Simulation summary

| compound | space group | theory | remark | electron effective mass m* [m_e] |
|---|---|---|---|---|
| Pb2HgSn3S6 | C2/m | DFT-HSE06 | - | 0.20 |
| trigonal S$_6$SrTa$_2$ | P-31m | DFT-HSE06 | - | 1.00 |
| MgGeN2 | P3m1 | DFT-PBEsol | doubtful: the gap is so narrow that the bands may be inverted | 0.11 |
| orthorhombic As$_3$In$_5$OS$_2$ | Pmm2 | DFT-PBEsol | doubtful: the gap is so narrow that the bands may be inverted | 0.05 |
| trigonal HfPt$_3$S$_6$Se$_2$ | P3m1 | HSE06+D3(BJ) | - | 0.58 |
| monoclinic Li$_2$ScSe$_4$Y | P2/m | DFT-r2SCAN | doubtful | 0.56 |
| rhombohedral Ca$_2$IInO$_6$ | R3 | LAK | doubtful | 0.71 |
| hexagonal PRbZn | P-6m2 | DFT-PBEsol | - | 0.14 |